Formula  Space group  Case  Theory  Remark  Result
Cs2NiBrCl5  I4mm  -  r2SCAN  -  cell length a 7.366 Å; c-axis length 10.02 Å
Mn2La3Sb3O14  R-3m, No. 166  Cu_Mn center (8-fold site), site fraction 1/4  r2SCAN  -  cell length a 7.560 Å; c-axis length 17.67 Å; avg. dopant–NN distance (2 neighbors) 1.929 Å; relative variation of the volume per atom -0.734 %
Ag2Au  Fddd, No. 70  Cd_Ag center (next to 8 Ag and 4 Au), site fraction 1/16  r2SCAN  -  cell length a 5.881 Å; b lattice parameter 5.888 Å; c-axis length 24.21 Å; avg. dopant–NN distance (12 neighbors) 2.921 Å; relative variation of the volume per atom 0.557 %
MoCu6O8  Pm-3, No. 200  -  r2SCAN  -  cell length a 5.432 Å
AlNi5S2  I4/mmm, No. 139  -  r2SCAN+rVV10  -  cell length a 3.511 Å; c-axis length 17.32 Å; D_calc 5.981 g/cm³; mean NN distance 2.253 Å; average distance from S to its 4 nearest neighbors 2.177 Å
Cu2NaK3P2  Pm, No. 6  Cs_K center (site 2 of 3), site fraction 1/12  r2SCAN  -  cell length a 6.175 Å; b lattice parameter 5.552 Å; c-axis length 6.101 Å; avg. dopant–NN distance (15 neighbors) 3.574 Å; relative variation of the volume per atom 3.040 %
PdMn2Sc3Ge3  Amm2, No. 38  -  PBEsol  not the ground state  cell length a 3.850 Å; b lattice parameter 11.25 Å; c-axis length 6.652 Å
PtTi  P4/mmm, No. 123  -  r2SCAN  -  cell length a 2.807 Å; c-axis length 3.873 Å
Rb2NaHgF6  Fm-3m  -  r2SCAN  doubtful: the cell's symmetry or starting geometry may have kept it from a lower structure  cell length a 8.776 Å
ZnIrLaCa  C2, No. 5  -  r2SCAN  -  cell length a 4.181 Å; b lattice parameter 11.38 Å; c-axis length 4.135 Å; D_calc 7.370 g/cm³; mean NN distance 2.824 Å; average distance from La to its 7 nearest neighbors 3.100 Å
Ru4Ca3Ge4  I-43m, No. 217  -  r2SCAN  -  cell length a 7.559 Å
Ga5InSe5S  Cm, No. 8  -  HSE06+D3  -  cell length a 16.55 Å; b lattice parameter 3.778 Å; c-axis length 11.98 Å; D_calc 4.862 g/cm³; mean NN distance 2.438 Å; cell angle beta (conventional cell) 125.7 degrees